Simulation summary

TASK run on N on O's site with added H near the interface of amorphous HfO2 on amorphous InGaZn4O7, 2.7 Å into the amorphous InGaZn4O7 from interface 1 (remark: one site in one model; one charge is only metastable; the glass itself may hold the carrier; the passivant doesn't stay bonded at the defect; includes a wider rearrangement of the stack; its depth differs with its charge; the same calculation in HSE06 missed its lab check) finished: (+2/+1) charge transition level above the a-InGaZn₄O₇ VBM = -0.21 eV
DFT-HSE06 run on an O vacancy with added S near the interface of amorphous Al2O3 on amorphous InGaZn4O7, 0.1 Å into the amorphous Al2O3 from interface 1 (remark: one site in one model; the glass itself may hold the carrier; the defect moves or rebonds away from this site; includes a wider rearrangement of the stack; its depth differs with its charge; this method missed its lab check) finished: (+2/0) charge transition level above the a-InGaZn₄O₇ VBM = 1.53 eV